crystal & space group & case & theory & remark & result & measured \\
\hline
GeLu & P21/m & - & GGA-PBEsol & - & θ_D^el 295.6 K & - \\
Ca2O4Sn & Pbam & (100) face, 14.3 Å thick film & r²SCAN+rVV10 & - & calculated energy band gap 2.11 eV & bulk Ca2O4Sn (Pbam): band gap = 5.05 eV \\
Y5Ge2O12 & C2/m & - & GGA-PBEsol & - & lattice parameter along the a axis 12.19 Å; unit cell dimension b 5.710 Å; lattice parameter c 7.167 Å & - \\
Ca3Cu2Mn2Sb4 & P-3m1 & Sb_i^{×}, 33 atoms per supercell & GGA-PBEsol & - & DOS near E_F (about ±0.4 eV) 0.383 states/eV per atom; electron spin polarization in an energy window around E_F 8.38 %; net spin magnetic moment per cell 1.466 Bohr magnetons; largest on-site spin moment 3.399 Bohr magnetons & - \\
As2BeSi & Pmn21 & - & SevenNet-0 (machine-learned potential) & - & θ_D^el 285.2 K & - \\
LiAlSe2 & Pna21 & - & HSE06 hybrid DFT & - & volume per atom 23.3 Å³ per atom & - \\
RuSnTiV & F-43m & Fe_Ru, sublattice concentration 1/8 & GGA-PBEsol & - & lattice parameter along the a axis 6.273 Å; average bond length at the dopant site (8 nearest neighbors) 2.689 Å; relative change in mean atomic volume -0.711 % & - \\
AuPdRhZr & Pmmm & Zn_Pd, sublattice concentration 1/8 & HSE06 hybrid DFT & doubtful: it includes the strain energy of another functional's geometry & ΔE_sub 2.10 eV & - \\
AlGeS3 & P-31m & - & HSE06+D3 & - & volume per atom 20.5 Å³ per atom & - \\
Sr4Zn & I4/mmm & - & r²SCAN+rVV10 & - & DOS near E_F (about ±0.4 eV) 1.027 states/eV per atom & - \\
Y2V2O7 & Fd-3m & Hf substituting for V, 1 in 8 & r2SCAN meta-GGA & - & lattice parameter along the a axis 10.05 Å; average bond length at the dopant site (6 nearest neighbors) 2.059 Å; relative change in mean atomic volume 1.770 % & - \\
ScTe & P63/mmc & Br_Te (site 2 of 2), sublattice concentration 1/16 & r²SCAN+D3(BJ) & - & DOS near E_F (about ±0.4 eV) 0.667 states/eV per atom & - \\